Computed values

Q: What does r²SCAN+SOC give for hole transport in As2 Ca3 P1 [P6̄2m, #189] (remark: The undoped crystal's own electrons and holes change the coefficient by 10 μV/K or more up to 10¹⁹ per cm³ at 300 K, up to 10²⁰ at 600 K and up to 10²⁰ at 900 K, and the second set's often at heavier doping and lower temperature too. Those values, of which some even have their sign reversed, hang on the gap, and on giving electrons and holes the same relaxation time. r2SCAN usually makes a gap too narrow. HSE06 gives these bands a gap of 0.37 eV)?
A: The highest power factor over relaxation time (with a coefficient of at least 100 microvolt per K, 300 K) is 3.4 ×10¹⁰ W/(m K² s) and the highest power factor over relaxation time (with a coefficient of at least 100 microvolt per K, 600 K) is 13 ×10¹⁰ W/(m K² s).

Q: What does HSE06+SOC give for electrons in LaAlO3 [I4/mcm]?
A: The highest power factor over relaxation time (300 K) is 2.9 ×10¹⁰ W/(m K² s), the highest power factor over relaxation time (600 K) is 8.1 ×10¹⁰ W/(m K² s) and the highest power factor over relaxation time (900 K) is 14 ×10¹⁰ W/(m K² s).

Task: estimate the HSE06+SOC result for electrons in ZnBeSi2N4 [I-4].
Answer: highest power factor over relaxation time (with a coefficient of at least 100 microvolt per K, 300 K) 2.9 ×10¹⁰ W/(m K² s), highest power factor over relaxation time (with a coefficient of at least 100 microvolt per K, 600 K) 8.1 ×10¹⁰ W/(m K² s) and highest power factor over relaxation time (with a coefficient of at least 100 microvolt per K, 900 K) 20 ×10¹⁰ W/(m K² s)

Q: What does r²SCAN+SOC give for holes in SrNiC2 [Amm2] (remark: The undoped crystal's own electrons and holes change the coefficient by 10 μV/K or more up to 10¹⁹ per cm³ at 300 K, up to 10²⁰ at 600 K and up to 10²¹ at 900 K, and the second set's often at heavier doping and lower temperature too. Those values, of which some even have their sign reversed, hang on the gap, and on giving electrons and holes the same relaxation time. r2SCAN usually makes a gap too narrow. HSE06 gives these bands a gap of 0.51 eV)?
A: The highest power factor over relaxation time (with a coefficient of at least 100 microvolt per K, 300 K) is 7.8 ×10¹⁰ W/(m K² s).